Simulation summary

With r²SCAN, we obtain for HfS (I4₁md, tetragonal) (-3% biaxial (001) strain at constant perpendicular cell length) a mean distance to the nearest neighbour of 2.539 Å, a shortest distance from Hf to its first shell of neighbours of 2.539 Å and a longest distance from Hf to its first shell of neighbours of 2.558 Å.
Calculations on Ta₄C₂SiGe (P6̄m2, hexagonal) with DFT-LDA yield a calculated band gap of 0.0 eV.